Simulation summary

As measured, Y2(SeO3)3 (phase not stated) has a formation enthalpy of -2828 kJ/mol (298.15 K, calorimetry). With r²SCAN, we obtain for Y2(SeO3)3 [P63/m] an enthalpy of formation of -2.0 eV per atom. Calculations on Ag2TeSe3 [Immm] with r²SCAN yield an enthalpy of formation of -0.1 eV per atom. Calculations on monoclinic InTeF [P2$_1$/m, No. 11] with r²SCAN+rVV10 yield an enthalpy of formation of -1.4 eV per atom. Calculations on orthorhombic TiLaS$_3$ [Pnma, No. 62] with r²SCAN yield an enthalpy of formation of -2.1 eV per atom.